Formula & Symmetry & Case & Theory & Remark & Result \\
\hline
CrPt$_6$Cu intermetallic & Fm$\bar{3}$m & - & r2SCAN meta-GGA & - & density of states within about 0.2 eV of the Fermi energy 1.142 states/eV per atom; spin polarisation near the Fermi level 11.25 %; largest local magnetic moment (spin contribution) 2.943 μB \\
NiFe3O6 & Cmmm & - & AM05 & - & density of states within about 0.2 eV of the Fermi energy 0.824 states/eV per atom; spin polarisation near the Fermi level 5.92 %; largest local magnetic moment (spin contribution) 3.236 μB \\
Zr5WZn2 & I4/mmm & on the lattice of Ti5WZn2 & DFT (PBEsol) & - & density of states within about 0.2 eV of the Fermi energy 0.765 states/eV per atom; shear modulus (VRH average) 60.23 GPa; Young's modulus (Voigt–Reuss–Hill average) 166.4 GPa; C11 376.2 GPa; C12 183.4 GPa; C13 200.6 GPa \\
ruthenium nickel platinum silicide Ru$_2$NiPtSi$_2$ & P4/mmm & - & rMS-RPBEl & - & density of states within about 0.2 eV of the Fermi energy 0.787 states/eV per atom \\
ordered Cd$_{0.75}$Hg$_{0.25}$S$_{0.5}$Se$_{0.5}$ & R$\bar{3}$m & - & DFT (PBEsol) & - & density of states within about 0.2 eV of the Fermi energy 0.332 states/eV per atom \\
vanadium nickel arsenide V$_2$NiAs & P2$_1$/m & - & DFT (PBEsol) & - & density of states within about 0.2 eV of the Fermi energy 0.880 states/eV per atom \\
Hf4AuGeC2 & P-6m2 & -1.5% biaxial strain in the (0001) plane & HSE06 hybrid DFT & - & density of states within about 0.2 eV of the Fermi energy 0.393 states/eV per atom; ΔE vs. the undeformed cell 7.329 meV/atom; avg. in-plane stress (+ = tension) -4.900 GPa \\
TiRu$_3$ intermetallic & I4/mmm & - & DFT (PBEsol) & - & density of states within about 0.2 eV of the Fermi energy 1.245 states/eV per atom; average v$_F$ 3.348 10⁵ m/s; shear modulus (VRH average) 101.3 GPa; Young's modulus (Voigt–Reuss–Hill average) 270.5 GPa; C11 342.4 GPa; C12 252.1 GPa \\
Ta$_4$Mo$_3$ intermetallic & R3m & - & DFT (PBEsol) & - & density of states within about 0.2 eV of the Fermi energy 0.794 states/eV per atom; relative energy E$_{rel}$ (reference: C2/m structure) 55.55 meV/atom \\
Mn$_2$Fe$_3$Ni$_5$ intermetallic & P4/mmm & - & r2SCAN meta-GGA & doubtful: it relaxed to a cell whose proportions differ from the given one's by over 8% & density of states within about 0.2 eV of the Fermi energy 0.652 states/eV per atom; spin polarisation near the Fermi level -59.63 %; shear modulus (VRH average) 70.53 GPa; Young's modulus (Voigt–Reuss–Hill average) 186.3 GPa; C11 251.1 GPa; C12 94.89 GPa \\
Co4PdPt3 & P-6m2 & on the lattice of Co4Ni3Pd & DFT (PBEsol) & - & density of states within about 0.2 eV of the Fermi energy 0.860 states/eV per atom; spin polarisation near the Fermi level -58.69 %; largest local magnetic moment (spin contribution) 1.735 μB \\
Nb$_2$Mo$_5$ intermetallic & I4/mmm & +1.6% [110] uniaxial strain, lateral dimensions fixed & SG4 & - & density of states within about 0.2 eV of the Fermi energy 0.542 states/eV per atom \\
titanium tungsten nickel silicide TiW$_2$NiSi$_4$ & Pm & - & HSE06 hybrid DFT & - & density of states within about 0.2 eV of the Fermi energy 0.495 states/eV per atom \\
LaNiRuAl$_2$ intermetallic & P4/nmm & - & r2SCAN meta-GGA & - & density of states within about 0.2 eV of the Fermi energy 0.700 states/eV per atom \\
Mg6Pd2AlGa & Pmm2 & -0.5% uniaxial strain along [010] & LAK & - & density of states within about 0.2 eV of the Fermi energy 0.336 states/eV per atom \\
scandium bismuth oxide ScBiO$_2$ & R$\bar{3}$m & cell parameters taken from LuBiO$_2$ & r2SCAN meta-GGA & - & density of states within about 0.2 eV of the Fermi energy 0.108 states/eV per atom \\